Compound & Theory & Remark & log10(k_d/s⁻¹) for desorption at 200 °C & log10(k_d/s⁻¹) for desorption at 300 °C & log10(k_d/s⁻¹) for desorption at 400 °C \\
\hline
adsorbed Al(C2H5)2I on the Al/Cu-terminated (001) facet of the η2 phase of CuAl (lattice parameters a > c > b) & detailed balance with unit sticking on RPBE//rev-vdW-DF2 & the same calculation in rev-vdW-DF2 missed its lab check on binding energies & 11.3 & 12.5 & 13.2 \\